DFT results

Formula, System, Theory, Remark, Result
Si(111) whose top-layer Si atoms each carry one H, "etch step (*Si)3SiH + HBr(g) → (*Si)3SiBr + H2(g) (HBr replacing H), periodic surface cell, 1.15 nm² in area", ωB97M-V//r2SCAN+rVV10 with a CCSD(T) cluster correction, not checked against measurements, "E_ads before reaction (negative = bound) -0.13 eV; energy of the separated products relative to the separated reactants -0.92 eV; reaction energy from the separated reactants to the adsorbed products, before desorption -0.97 eV; desorption energy of the gaseous reaction product 0.04 eV"
"silanol-terminated SiO₂(101) in the α-cristobalite structure, αOH = 4.9 OH/nm² (single silanols only)", "reaction O-Si(SiCl3)Cl2* + H2O → O-Si(SiCl3)Cl(OH)* + HCl (co-reactant's ligand exchange; following O-H* + Si2Cl6 → O-Si(SiCl3)Cl2* + HCl; the grafted Si is bonded to one O of the surface; SiCl3 = trichlorosilyl), slab model with a 1.63 nm² lateral cell", ωB97M-V//r2SCAN+rVV10 with a CCSD(T) cluster correction, not checked against measurements, "E_ads before reaction (negative = bound) -0.59 eV; reaction energy with both reactants and products at infinite separation -0.27 eV; reaction energy from separated reactants to adsorbed products, before desorption -0.64 eV; energy cost of desorbing the gaseous product from the surface 0.37 eV"
bare Si(001)-2×1 surface, "reaction SiH3Cl(g) → SiH2Cl* + H* (dissociative adsorption) at the two atoms of one dimer (bare Ge and bare Ge), slab model with a 2.36 nm² lateral cell", RPBE//r2SCAN+rVV10, not checked against measurements, E_ads before reaction (negative = bound) 0.06 eV; ΔE_rxn from the separated reactants to the product -0.89 eV